[HISS] Pd2TeSe6(0001) slab in P-31m, #162, 14.5 Å thick (remark: doubtful: it includes the strain energy of another functional's geometry): surface energy = 0.1 J/m²
[GGA-PBEsol] CuAgYLa(110) slab in F-43m, #216, 5.1 Å thick: surface energy = 0.9 J/m²
[GGA-PBEsol] Sc2Ge2Te5(010) slab in Cm, #8, 5.8 Å thick: surface energy = 0.2 J/m²
[LAK] CdNaSbS3(001) slab in C2/c, #15, 16.5 Å thick (remark: doubtful: it includes the strain energy of another functional's geometry): surface energy = 0.1 J/m²
[DFT-LDA] Ca2Mg3La in P4/mmm, (110) surface, 11.0 Å film (remark: doubtful: it includes the strain energy of another functional's geometry): surface energy = 0.7 J/m²
[HSE06 hybrid DFT] La5Ag4Cu in P4/mmm, (110) surface, 5.2 Å film (remark: doubtful: it includes the strain energy of another functional's geometry): surface energy = 0.8 J/m²
[EAM (force field)] AlTa3(010) slab in Cmcm, #63, 9.5 Å thick: surface energy = 1.7 J/m²
[GGA-PBEsol] Nb2CP MAX phase(11-20) slab, 4.9 Å thick: surface energy = 2.7 J/m²
[GGA-PBEsol] Zr3Ti2N5 in Immm, (010) surface, 6.7 Å film: surface energy = 1.5 J/m²
[HSE06 hybrid DFT] strontium selenite (SrSeO3) in P2_1/m, #11, (100) surface, 8.4 Å thick (remark: doubtful: it includes the strain energy of another functional's geometry): surface energy = 0.6 J/m²
[vdW-DF3-opt2] InTi3(111) slab in Pm-3m, #221, 7.1 Å thick (remark: doubtful: it includes the strain energy of another functional's geometry): surface energy = 1.9 J/m²
[EAM (force field)] Cu3Ni3Ti2(10-10) slab in R32, #155, 9.8 Å thick: surface energy = 1.5 J/m²
[HISS] Ti2VCN2 in I4/mmm, (001) surface, 12.7 Å film (remark: doubtful: it includes the strain energy of another functional's geometry): surface energy = 1.1 J/m²
[SevenNet-l3i5 (machine-learned potential)] CuGeNO(010) slab in Pmc2_1, #26, 20.2 Å thick: surface energy = 1.3 J/m²
[HISS] ZnMg2S2Se(110) slab in Cmc2_1, #36, 6.0 Å thick (remark: doubtful: it includes the strain energy of another functional's geometry): surface energy = 0.5 J/m²
[HSE06 hybrid DFT] MgZnO2 in P-4m2, (100) surface, 14.6 Å film: surface energy = 1.2 J/m²
[GGA-PBEsol] Hf3Mg5(110) slab in P4/mmm, #123, 11.0 Å thick: surface energy = 1.2 J/m²
[DFT-LDA] ZnHgMgS3(010) slab in Imm2, #44, 4.0 Å thick (remark: doubtful: it includes the strain energy of another functional's geometry): surface energy = 0.5 J/m²
[GGA-PBEsol] Ni3Sn-type Pt3U(10-10) slab, 9.8 Å thick: surface energy = 1.9 J/m²
[r2SCAN meta-GGA] Pd6Au5Al in Immm, (001) surface, 12.4 Å film: surface energy = 1.2 J/m²
[MACE-MPA-0 (machine-learned potential)] CoLaGe3(100) slab in I4mm, #107, 4.3 Å thick: surface energy = 1.0 J/m²
[HISS] SrMg3Cu in P21/m, (001) surface, 13.7 Å film (remark: doubtful: it includes the strain energy of another functional's geometry): surface energy = 0.7 J/m²
[SOGGA] Ag4PdMg5(110) slab in P4/mmm, #123, 9.2 Å thick (remark: doubtful: it includes the strain energy of another functional's geometry): surface energy = 1.1 J/m²
[DFT-LDA] FeHf4(100) slab in I4/m, #87, 7.7 Å thick (remark: doubtful: it includes the strain energy of another functional's geometry): surface energy = 2.3 J/m²